First-principles data

the reaction Al(CH3)2* + MoO2Br2* → Al(CH3)2Br* + MoO2Br* on Mo(111) by harmonic transition-state theory on optB88-vdW//rev-vdW-DF2 (remark: the same calculation in rev-vdW-DF2 missed its lab check on barriers; the barrier may be too low, as DFT didn't follow the whole path) → log10 of the forward rate constant in s⁻¹ at 200 °C, per site at unit coverages 6.4, log10 of the forward rate constant in s⁻¹ at 300 °C, per site at unit coverages 7.4, log10 of the forward rate constant in s⁻¹ at 400 °C, per site at unit coverages 8.1, log10(k<sub>rev</sub>/s⁻¹) at 300 °C, per site at unit coverages 4.0
CHCCHCCCHCHO(a) → CHCCHCCCHCO(a) + H(a) on the Ru(10-11) facet by harmonic transition-state theory on rev-vdW-DF2 (remark: this method missed its lab check on barriers) → log10 of the forward rate coefficient in s⁻¹ at 200 °C 13.0, log10 of the forward rate coefficient in s⁻¹ at 300 °C 13.0, log10 of the forward rate coefficient in s⁻¹ at 400 °C 13.0, log10(k<sub>rev</sub>/s⁻¹) at 300 °C, per site at unit coverages 6.9, log10 of the reactive sticking coefficient at 300 °C 0.0
decomposition of adsorbed CHCO to adsorbed CH and adsorbed CO on the Pt(111) surface by harmonic transition-state theory on RPBE//rev-vdW-DF2 → log10 of the forward rate coefficient in s⁻¹ at 200 °C 5.9, log10 of the forward rate coefficient in s⁻¹ at 300 °C 7.3, log10 of the forward rate coefficient in s⁻¹ at 400 °C 8.2, log10(k<sub>rev</sub>/s⁻¹) at 300 °C, per site at unit coverages -1.6
reaction of adsorbed Nb(CH<sub>3</sub>O)<sub>5</sub> with adsorbed H to form adsorbed Nb(CH<sub>3</sub>O)<sub>4</sub> and adsorbed CH<sub>3</sub>OH on the Si-terminated (10-12) facet of NbSi<sub>2</sub> by harmonic transition-state theory on RPBE//rev-vdW-DF2 (remark: the barrier may be far too high, as the path may not begin at the reactant's lowest pose) → log10 of the forward rate constant in s⁻¹ at 200 °C, per site at unit coverages 0.1, log10 of the forward rate constant in s⁻¹ at 300 °C, per site at unit coverages 2.6, log10 of the forward rate constant in s⁻¹ at 400 °C, per site at unit coverages 4.3, log10(k<sub>rev</sub>/s⁻¹) at 300 °C, per site at unit coverages 5.1
the reaction cyclo[CH2CH2CHCHCH]* → CpH* + H* on Ni(111) by harmonic transition-state theory on optB88-vdW//rev-vdW-DF2 (remark: the same calculation in rev-vdW-DF2 missed its lab check on barriers) → log10 of the forward rate coefficient in s⁻¹ at 200 °C 9.3, log10 of the forward rate coefficient in s⁻¹ at 300 °C 9.9, log10 of the forward rate coefficient in s⁻¹ at 400 °C 10.4, log10(k<sub>rev</sub>/s⁻¹) at 300 °C, per site at unit coverages 7.2
Al(C<sub>2</sub>H<sub>5</sub>)<sub>3</sub>Cl* decomposition to Al(C<sub>2</sub>H<sub>5</sub>)<sub>2</sub>Cl* + C<sub>2</sub>H<sub>5</sub>* on an Al-terminated γ-TiAl(110) slab by harmonic transition-state theory on optB88-vdW//rev-vdW-DF2 (remark: the same calculation in rev-vdW-DF2 missed its lab check on barriers; only an estimate, as no saddle converged) → log10 of the forward rate coefficient in s⁻¹ at 200 °C 8.7, log10 of the forward rate coefficient in s⁻¹ at 300 °C 9.6, log10 of the forward rate coefficient in s⁻¹ at 400 °C 10.1, log10(k<sub>rev</sub>/s⁻¹) at 300 °C, per site at unit coverages 6.9
on Ir(211), the step Ir(CF<sub>3</sub>C(O)CC(CF<sub>3</sub>)O)(a) → Ir(a) + CF<sub>3</sub>C(O)CC(CF<sub>3</sub>)O(a) by harmonic transition-state theory on rev-vdW-DF2 (remark: this method missed its lab check on barriers; the barrier may be too low, as DFT didn't follow the whole path) → log10 of the forward rate coefficient in s⁻¹ at 200 °C 3.2, log10 of the forward rate coefficient in s⁻¹ at 300 °C 4.9, log10 of the forward rate coefficient in s⁻¹ at 400 °C 6.1, log10(k<sub>rev</sub>/s⁻¹) at 300 °C, per site at unit coverages 4.7
AlF<sub>3</sub>(ads) → AlF<sub>2</sub>(ads) + F(ads) on Al-terminated Al<sub>3</sub>Ta(110) by harmonic transition-state theory on RPBE//rev-vdW-DF2 → log10 of the forward rate coefficient in s⁻¹ at 200 °C 5.4, log10 of the forward rate coefficient in s⁻¹ at 300 °C 6.8, log10 of the forward rate coefficient in s⁻¹ at 400 °C 7.7, log10(k<sub>rev</sub>/s⁻¹) at 300 °C, per site at unit coverages 12.8, log10 of the reactive sticking coefficient at 300 °C 0.0
the reaction Al(Me-amd)I* → Al(Me-amd)* + I* on Al/Sc-terminated Al3Sc(111), Me-amd: N,N'-dimethylacetamidinate by harmonic transition-state theory on optB88-vdW//rev-vdW-DF2 (remark: the same calculation in rev-vdW-DF2 missed its lab check on barriers) → log10 of the forward rate coefficient in s⁻¹ at 200 °C 10.5, log10 of the forward rate coefficient in s⁻¹ at 300 °C 10.7, log10 of the forward rate coefficient in s⁻¹ at 400 °C 10.9, log10(k<sub>rev</sub>/s⁻¹) at 300 °C, per site at unit coverages 13.1
MoF<sub>5</sub>* decomposition to MoF<sub>4</sub>* + F* over Mo/N-terminated β-Mo<sub>2</sub>N(001) by harmonic transition-state theory on RPBE//rev-vdW-DF2 (remark: it probably has a faster way to split) → log10 of the forward rate coefficient in s⁻¹ at 200 °C 4.5, log10 of the forward rate coefficient in s⁻¹ at 300 °C 6.1, log10 of the forward rate coefficient in s⁻¹ at 400 °C 7.2, log10(k<sub>rev</sub>/s⁻¹) at 300 °C, per site at unit coverages 3.2, log10 of the reactive sticking coefficient at 300 °C 0.0
CH<sub>2</sub>N(ads) → CH<sub>2</sub>(ads) + N(ads) on Si-terminated Mo<sub>3</sub>Si(110) by harmonic transition-state theory on RPBE//rev-vdW-DF2 → log10 of the forward rate coefficient in s⁻¹ at 200 °C -1.8, log10 of the forward rate coefficient in s⁻¹ at 300 °C 0.9, log10 of the forward rate coefficient in s⁻¹ at 400 °C 2.8, log10(k<sub>rev</sub>/s⁻¹) at 300 °C, per site at unit coverages 3.1
SiCl<sub>2</sub>F<sub>2</sub>* → SiClF<sub>2</sub>* + Cl* step on ruthenium/silicon-terminated CsCl-type RuSi(110) by harmonic transition-state theory on r2SCAN+rVV10//rev-vdW-DF2 (remark: the same calculation in rev-vdW-DF2 missed its lab check on barriers) → log10 of the forward rate coefficient in s⁻¹ at 200 °C 4.7, log10 of the forward rate coefficient in s⁻¹ at 300 °C 5.9, log10 of the forward rate coefficient in s⁻¹ at 400 °C 6.7, log10(k<sub>rev</sub>/s⁻¹) at 300 °C, per site at unit coverages -2.1, log10 of the reactive sticking coefficient at 300 °C -6.8
the reaction CH2C(C)NC* → CH2CC* + CN* on Co/Si-terminated CoSi(100) by harmonic transition-state theory on r2SCAN+rVV10//rev-vdW-DF2 (remark: the same calculation in rev-vdW-DF2 missed its lab check on barriers; the slab's lower magnetic state isn't used) → log10 of the forward rate coefficient in s⁻¹ at 200 °C 2.7, log10 of the forward rate coefficient in s⁻¹ at 300 °C 4.7, log10 of the forward rate coefficient in s⁻¹ at 400 °C 6.1, log10(k<sub>rev</sub>/s⁻¹) at 300 °C, per site at unit coverages 6.4
SiF<sub>2</sub>I<sub>2</sub>(ads) → SiF<sub>2</sub>I(ads) + I(ads) on Si-terminated NiSi<sub>2</sub>(111) by harmonic transition-state theory on rev-vdW-DF2 (remark: this method missed its lab check on barriers) → log10 of the forward rate coefficient in s⁻¹ at 200 °C 9.9, log10 of the forward rate coefficient in s⁻¹ at 300 °C 10.4, log10 of the forward rate coefficient in s⁻¹ at 400 °C 10.7, log10(k<sub>rev</sub>/s⁻¹) at 300 °C, per site at unit coverages 0.7, log10 of the reactive sticking coefficient at 300 °C -2.9
reaction SiCH3* + H* → CH4* + Si* on Si-terminated MnP-type RhSi(011) (axes b < a < c) by harmonic transition-state theory on optB88-vdW//rev-vdW-DF2 (remark: the same calculation in rev-vdW-DF2 missed its lab check on barriers) → log10 of the forward rate constant in s⁻¹ at 200 °C, per site at unit coverages -6.2, log10 of the forward rate constant in s⁻¹ at 300 °C, per site at unit coverages -2.9, log10 of the forward rate constant in s⁻¹ at 400 °C, per site at unit coverages -0.5, log10(k<sub>rev</sub>/s⁻¹) at 300 °C, per site at unit coverages -4.1
the reaction CHCHCHCH* → CHCHCH* + CH* on N/Ti-terminated TiN(100) by harmonic transition-state theory on optB88-vdW//rev-vdW-DF2 (remark: the same calculation in rev-vdW-DF2 missed its lab check on barriers) → log10 of the forward rate coefficient in s⁻¹ at 200 °C -9.0, log10 of the forward rate coefficient in s⁻¹ at 300 °C -5.4, log10 of the forward rate coefficient in s⁻¹ at 400 °C -2.9, log10(k<sub>rev</sub>/s⁻¹) at 300 °C, per site at unit coverages 6.9